First-principles data

| Formula | Space group | Functional | Result | observed |
|---|---|---|---|---|
| PbSe | P63/mmc | r²SCAN+rVV10 shifted to the HSE06 gap | static index of refraction (electronic only) 4.15; optical dielectric constant 17.3; RI at 589 nm 5.29; long-wavelength Δn 1.080; birefringence at a wavelength of 589 nm 1.697; direct optical absorption onset E_onset at 1 μm⁻¹ 0.70 eV | PbSe (Fm-3m): refractive index = 4.75 (at 10000 nm, 300 K), electronic permittivity = 22.9 (298 K) |
| Mn₂SnV₃(PO₄)₆ | P1 | r²SCAN+U | formation energy per atom -2.46 eV per atom | - |
| Sr₆AlMo₃O₁₄ | C2 | r²SCAN+U | density of states effective mass for electrons 6.0 m₀; effective density of states for electrons at T = 300 K 3.7e+20 per cm³; energy separation to the next conduction band of the same spin 0.03 eV; effective hole mass 4.3 m₀; hole density-of-states effective mass 5.5 m₀; effective density of states at the valence band edge at 300 K 3.2e+20 per cm³ | - |
| K₃Sm₂ErS₆ | C2/m | r²SCAN+rVV10 | 3p orbital population per K atom (occupied states) 6.0; band center ε_3p − E_VBM of occupied K states -12.68 eV; 5d orbital population per Sm atom (occupied states) 1.8; 5d orbital population per Er atom (occupied states) 1.8; 3p orbital population per S atom (occupied states) 4.9; band center ε_3p − E_VBM of occupied S states -1.39 eV | - |
| bøgvadite (Na₂Ba₂SrAl₄F₂₀) | - | r²SCAN | theoretical E_gap 8.29 eV | - |
| CsZnPuSe3 | Cmcm | r²SCAN+rVV10 | modulus of the Pu atomic spin moment with SO coupling 4.66 μB; net spin magnetisation including spin-orbit coupling 4.86 μB per formula unit | - |
| C14H17N3O2 | P-1 | r²SCAN+rVV10 | electron effective mass 18.00 m₀ | - |
| Ca₃Sb₄ | Cmcm | r²SCAN+rVV10 | σ_abs/V for a small spherical nanoparticle in water at λ = 400–700 nm 14 μm²/μm³; σ_abs/V for a small spherical nanoparticle in water at λ = 700–1350 nm 5.5 μm²/μm³ | - |
| CsLaTa2O7 | P4/mmm | r²SCAN | electric field gradient Vzz at Cs 2.17 ×10²¹ V/m²; EFG asymmetry parameter η at the Cs site 0.00; abs(CQ) for Cs 0.180 MHz; highest pure quadrupole resonance frequency of cesium 0.039 MHz; electric field gradient Vzz at La 3.33 ×10²¹ V/m²; EFG asymmetry parameter η at the La site 0.00 | - |
| Ca2In3 | Fdd2 | r²SCAN | shear modulus μ 24.4 GPa; Young's modulus 60.9 GPa; lateral contraction ratio ν 0.25; crystal density 4.98 g/cc; bulk modulus −V(∂P/∂V) 40.1 GPa; universal anisotropy index (5G_V/GR + KV/KR − 6) 0.35 | - |
| SrCrF₄ | I4/mcm | HSE06 | max. abs. magnetic moment per Cr atom (within atomic spheres) 3.09 μB | - |
| CdInPS | R3m | r²SCAN+rVV10 | mean Cd Bader volume 21.2 Å³; mean In Bader volume 20.9 Å³; mean P Bader volume 29.7 Å³; mean S Bader volume 29.4 Å³ | - |